DFT results

[GGA-PBEsol] orthorhombic HfZrO4(100) (space group Pmmn), 7.1 Å thick: avg. NN distance r_NN = 2.006 Å, vertical distance between the film's topmost and bottommost nuclei = 5.708 Å, minimum interatomic distance = 1.979 Å
[GGA-PBEsol] CrSi (space group P213), (001) surface, 6.8 Å film (remark: doubtful): avg. NN distance r_NN = 2.301 Å, vertical distance between the film's topmost and bottommost nuclei = 5.394 Å, minimum interatomic distance = 2.187 Å